Calculated properties

## Sn2Ge2AsS2Cl [Pm]
r2SCAN results
remark: doubtful: it includes the strain energy of another functional's geometry
energy of mixing from Sn4AsS2Cl and Ge4AsS2Cl in the Pm structure: 3.606 meV/atom